First-principles data

| compound | system | method | remark | initial-state In 1s binding-energy shift (relative to its element's mean in the defect-free film) [eV] | initial-state In 1s binding-energy shift (relative to the same atom without the defect) [eV] |
|---|---|---|---|---|---|
| a-InGaZnO₄ at a low density of 5.24 g/cm³ | In atom (neighbours O at 2.06, 2.13, 2.28, 2.32 and 2.48 Å; H at 1.80 Å; nearest metal Ga at 3.01 Å; 1.8 Å from the defect) at interstitial H (charge -1; as H on metal; nearest metals In at 1.8 Å, Zn at 2.7 Å, Zn at 2.7 Å, Ga at 2.9 Å and Ga at 3.3 Å) | r2SCAN meta-GGA | not checked against measurements; a learned potential made the glass; usually not the lowest form at this charge; without the cell's charged background, about 0.2 eV higher per unit of positive charge; with the core hole its sign may differ | -0.32 | -0.62 |